{"formula": "hydroxylated tetragonal SrTiO3(001) surface with SrO termination in reconstructed form, carrying OH that bridge two Sr and lattice OH, after 5.0 HF per nm² have adsorbed", "case": "removal of one surface atom as SrF2(g), 1.21 nm² cell", "xc": "RPBE//r2SCAN+rVV10", "remark": "not checked against measurements; a rebuilt layer, which a real surface needn't reach; an upper bound", "removal energy at the easiest site found, with any ligands taken from the surface [eV]": 2.48}
{"formula": "Ge(100)-(2×1), with one Cl on each dimer atom, after adsorbing 1.6 O per nm²", "case": "removal of one surface atom as GeCl(g), 1.28 nm² cell", "xc": "rev-vdW-DF2//r2SCAN+rVV10", "remark": "not checked against measurements; a rebuilt layer, which a real surface needn't reach; an upper bound", "removal energy at the easiest site found, with any ligands taken from the surface [eV]": 3.73}
{"formula": "C54-type TiSi2(001), clean and reconstructed, after Br adsorption at 0.6 nm⁻²", "case": "removal of one surface atom as Ti(g), 1.57 nm² cell", "xc": "r2SCAN+rVV10", "remark": "not checked against measurements; a rebuilt layer, which a real surface needn't reach; an upper bound", "removal energy at the easiest site found, with any ligands taken from the surface [eV]": 6.85}
{"formula": "4H-SiC(11-20) with 22.4 F per nm² adsorbed onto the initially bare surface", "case": "removal of one surface atom as SiF3(g), 1.07 nm² cell", "xc": "HSE06//r2SCAN+rVV10", "remark": "not checked against measurements; a rebuilt layer, which a real surface needn't reach; an upper bound", "removal energy at the easiest site found, with any ligands taken from the surface [eV]": 3.01}